AcVO3 [C2/c], (111) surface
functional: r²SCAN
surface energy σ: 1.35 J/m²

Al₇As₅Se₃(310) surface [Pmc2₁, No. 26]
functional: r2SCAN+rVV10
remark: perhaps lowered by a distortion
surface energy σ: 0.78 J/m²

B3 BeS(110) surface
functional: r2SCAN+rVV10
surface energy σ: 0.87 J/m²

MoTeSe(101̄4) surface [R3m, No. 160]
functional: r2SCAN+rVV10
remark: may be polar
surface energy σ: 0.92 J/m²

NbW₃Mo₂(013) surface [Imma, No. 74]
functional: r²SCAN
surface energy σ: 3.44 J/m²

ThOsAlH₂(101̄2) surface [P6₃/mmc, No. 194]
functional: r²SCAN
surface energy σ: 1.27 J/m²

ScNi₄Si(101̄3) surface [P6₃/mmc, No. 194], non-spin-polarized
functional: r²SCAN
surface energy σ: 2.04 J/m²

TiVMnFe(110) surface [F4̄3m, No. 216]
functional: r²SCAN
surface energy σ: 2.14 J/m²

Ca₆Ag₂SnTe₃(111̄) surface [C2/m, No. 12]
functional: r2SCAN+rVV10
surface energy σ: 0.56 J/m²

Pd5Pb3 [P2/c], (210) surface
functional: r²SCAN
remark: perhaps lowered by a distortion
surface energy σ: 0.82 J/m²

ZnAl4 [R-3m], (0001) surface
functional: r²SCAN
surface energy σ: 0.83 J/m²

MgHf₄MoN₆(101̄) surface [C2/m, No. 12]
functional: r²SCAN
surface energy σ: 1.59 J/m²